| compound | space group | system | functional | remark | result |
|---|---|---|---|---|---|
| Pd2CuAl | P4/mmm | - | DFT (r2SCAN) | - | ρ 9.277 g/cm^3; average nearest-neighbor distance ⟨d_NN⟩ 2.627 Å; lattice constant a 3.979 Å; unit-cell edge length c 3.430 Å; average nearest-neighbor distance at the 12-coordinate Al site 2.689 Å |
| PbGaBO4 | Pnma | - | hybrid DFT (HSE06) | - | theoretical electronic band gap 4.30 eV |
| Ti2CrAg | P4/mmm | - | DFT-PBEsol | - | density of electronic states g(E) within roughly 0.2 eV on either side of the Fermi level 0.914 states/eV per atom; Fermi-surface average of v_F 3.042 10⁵ m/s; Voigt–Reuss–Hill shear modulus 33.90 GPa; Hill-averaged Young's modulus 94.12 GPa; elastic modulus C11 232.7 GPa; elastic modulus C12 95.49 GPa |
| ZrPt5Cu2 | I4/mmm | - | SevenNet-l3i5 (machine-learned potential) | - | Voigt–Reuss–Hill shear modulus 69.52 GPa; Hill-averaged Young's modulus 186.8 GPa; elastic modulus C11 288.2 GPa; elastic modulus C12 175.5 GPa; elastic modulus C13 163.3 GPa; elastic modulus C33 226.0 GPa |
| CaRuN3 | Cmcm | - | hybrid DFT (HSE06) | - | density of electronic states g(E) within roughly 0.2 eV on either side of the Fermi level 0.318 states/eV per atom |
| Pb2Cd2SnS5 | I4mm | (110) in-plane biaxial strain of +1% | hybrid DFT (HSE06) | - | theoretical minimum direct energy gap 1.081 eV; strain energy per atom 1.074 meV/atom; ⟨σ_∥⟩ (tension positive) 0.852 GPa |
| Ag2CdGeTe4 | I-42m | - | HSEsol | - | theoretical electronic band gap 0.43 eV |
| CdTeSe2 | C2/m | - | rev-vdW-DF2 | doubtful | theoretical electronic band gap 0.00 eV |
| LaLiGa | P6_3/mmc | - | hybrid DFT (HSE06) | - | theoretical electronic band gap 0.00 eV |
| Sc2Ga4AlInO12 | C2 | -2% strain applied along the [100] axis | DFT (r2SCAN) | - | atomic volume 11.4 Å^3/atom |
| MgSc2SnO | P4/mmm | - | DFT (r2SCAN) | - | ρ 4.260 g/cm^3; average nearest-neighbor distance ⟨d_NN⟩ 2.419 Å; lattice constant a 4.280 Å; unit-cell edge length c 5.297 Å; average nearest-neighbor distance at the 2-coordinate Sn site 2.648 Å |
| YNi2Ga | P6_3/mmc | (0001) in-plane biaxial strain of -4.5% | BEEF-vdW | - | density of electronic states g(E) within roughly 0.2 eV on either side of the Fermi level 0.619 states/eV per atom; strain energy per atom 51.76 meV/atom; ⟨σ_∥⟩ (tension positive) -10.93 GPa |
| CaLa2MnO6 | R-3 | - | WC | - | magnetic moment 0.30 Bohr magnetons per atom |
| Rb2KAg3Sb2 | R-3m | (10-10) in-plane biaxial strain of +1% | DFT (r2SCAN) | - | lattice constant a 6.321 Å; unit-cell edge length c 23.14 Å; ρ 4.786 g/cm^3; average nearest-neighbor distance ⟨d_NN⟩ 3.117 Å; minimum distance from Rb to its nearest neighbors 3.654 Å; distance from rubidium to the furthest atom in its first coordination sphere 4.110 Å |
| Ca3Y2MoO9 | P-3m1 | - | evGW0@r²SCAN | - | theoretical minimum direct energy gap 4.184 eV |
| Ta3NbO10 | P1 | -1.5% strain applied along the [100] axis | DFT (r2SCAN) | - | lattice constant a 4.803 Å; cell parameter along the b axis 5.578 Å; unit-cell edge length c 6.868 Å; ρ 7.895 g/cm^3; average nearest-neighbor distance ⟨d_NN⟩ 1.886 Å; minimum distance from O to its nearest neighbors 1.812 Å |
| LiH3O2 | C2/m | +1.5% biaxial strain in the (001) plane | DFT (LDA) | - | conduction-band effective mass 0.53 m_e |
| AlMo3 | Fm-3m | - | PET-OMat-S (machine-learned potential) | - | bulk modulus 213 GPa |
| Co3Ni2 | P4/mmm | (110) in-plane biaxial strain of +2.25% | HSE03 | - | density of electronic states g(E) within roughly 0.2 eV on either side of the Fermi level 0.468 states/eV per atom; spin polarization near the Fermi level -54.13 %; maximum spin magnetic moment on a single atom 2.136 Bohr magnetons |
| CaFeIrGe2 | I-4m2 | - | DFT (r2SCAN) | - | theoretical electronic band gap 0.00 eV |
| Ca3In2O6 | I4/mmm | - | vdW-DF3-opt1 | without LO-TO splitting | highest optical phonon frequency at Γ 679 cm-1 |
| NbTiS2Se2 | R3m | at 3 GPa | hybrid DFT (HSE06) | - | theoretical electronic band gap 0.00 eV |
| V2Pd3Au3 | Fmmm | - | optB88-vdW | - | density of electronic states g(E) within roughly 0.2 eV on either side of the Fermi level 1.207 states/eV per atom; spin polarization near the Fermi level 94.00 %; maximum spin magnetic moment on a single atom 2.208 Bohr magnetons |
| MoAu8 | I4/mmm | - | vdW-DF-cx | - | magnetic moment 0.19 Bohr magnetons per atom |